Calculated properties

Formula	Symmetry	Theory	Remark	Mixing energy relative to InS and InSe in the Pnnm structure [meV per atom]
ordered InSe0.75S0.25	Pm, #6	PBE0	doubtful: it includes the strain energy of another functional's geometry	3.595